At the r2SCAN+U shifted to the HSE06 gap level, monoclinic V<sub>2</sub>ZnMgO<sub>6</sub> (Cm) shows a refractive index at long wavelengths of 1.89, an electronic permittivity of 3.58, a refractive index at 589 nm of 1.94, a birefringence at long wavelengths of 0.148, a birefringence at 589 nm of 0.154 and a Abbe number of 25.
According to r2SCAN+U shifted to the HSE06 gap, Ac3Al2VO9 (P-3m1) has a refractive index at long wavelengths of 2.02, an electronic permittivity of 4.07, a refractive index at 589 nm of 2.05, a birefringence at long wavelengths of 0.009, a birefringence at 589 nm of 0.015 and a Abbe number of 43.
According to r2SCAN+rVV10 shifted to the HSE06 gap, Na2LiSbCl6 (R3) has a refractive index at long wavelengths of 1.90, an electronic permittivity of 3.62, a refractive index at 589 nm of 1.97, a birefringence at long wavelengths of 0.001, a birefringence at 589 nm of 0.003 and a Abbe number of 17.
According to r2SCAN+rVV10 shifted to the HSE06 gap, orthorhombic SiH<sub>2</sub>Br<sub>2</sub> (Fdd2) has a refractive index at long wavelengths of 1.73, an electronic permittivity of 2.98, a refractive index at 589 nm of 1.75, a birefringence at long wavelengths of 0.203, a birefringence at 589 nm of 0.220 and a Abbe number of 37.
According to r2SCAN+rVV10 shifted to the HSE06 gap, rhombohedral HfPm<sub>3</sub>Na<sub>3</sub>S<sub>8</sub> (R-3m) has a refractive index at long wavelengths of 2.30, an electronic permittivity of 5.29, a refractive index at 589 nm of 2.44, a birefringence at long wavelengths of 0.177, a birefringence at 589 nm of 0.226 and an onset of direct absorption at 1 per μm of 3.43 eV.
According to r2SCAN shifted to the HSE06 gap, orthorhombic PdAgNaSe<sub>2</sub> (Cmc2<sub>1</sub>) has a refractive index at long wavelengths of 3.37, an electronic permittivity of 11.4, a refractive index at 589 nm of 3.84, a birefringence at long wavelengths of 0.517, a birefringence at 589 nm of 1.103 and an onset of direct absorption at 1 per μm of 1.41 eV.
According to r2SCAN+U shifted to the HSE06 gap, Fr2RbCeCl6 (Fm-3m) has a refractive index at long wavelengths of 1.55, an electronic permittivity of 2.41, a refractive index at 589 nm of 1.57, a Abbe number of 57, an onset of direct absorption at 1 per μm of 5.64 eV and a theoretical onset above band gap of 1.31 eV.
According to r2SCAN shifted to the HSE06 gap + spin-orbit coupling, tetragonal Bi<sub>2</sub>Ca<sub>4</sub>O (I4/mmm) has a refractive index at long wavelengths of 2.97, an electronic permittivity of 8.80, a refractive index at 589 nm of 3.48, a birefringence at long wavelengths of 0.143, a birefringence at 589 nm of 0.135 and an onset of direct absorption at 1 per μm of 1.25 eV.
At the r2SCAN+rVV10 shifted to the HSE06 gap level, monoclinic C<sub>10</sub>H<sub>15</sub>NO<sub>2</sub>S (P2<sub>1</sub>) shows a refractive index at long wavelengths of 1.64, an electronic permittivity of 2.69, a refractive index at 589 nm of 1.66, a birefringence at long wavelengths of 0.074, a birefringence at 589 nm of 0.082 and a Abbe number of 57.
According to r2SCAN shifted to the HSE06 gap, monoclinic PaRb<sub>4</sub>F<sub>10</sub> (C2/m) has a refractive index at long wavelengths of 1.47, an electronic permittivity of 2.16, a refractive index at 589 nm of 1.48, a birefringence at long wavelengths of 0.078, a birefringence at 589 nm of 0.094 and a Abbe number of 43.
According to r2SCAN shifted to the HSE06 gap, RuOF2 (P21) has a refractive index at long wavelengths of 2.90, an electronic permittivity of 8.42, a refractive index at 589 nm of 3.83, a birefringence at long wavelengths of 0.747, a birefringence at 589 nm of 1.188 and an onset of direct absorption at 1 per μm of 1.75 eV.
At the r2SCAN+U shifted to the HSE06 gap level, monoclinic CaMo<sub>3</sub>O<sub>13</sub>P<sub>3</sub> (P2<sub>1</sub>/m) shows a refractive index at long wavelengths of 1.82, an electronic permittivity of 3.32, a refractive index at 589 nm of 1.86, a birefringence at long wavelengths of 0.050, a birefringence at 589 nm of 0.059 and an onset of direct absorption at 1 per μm of 3.78 eV.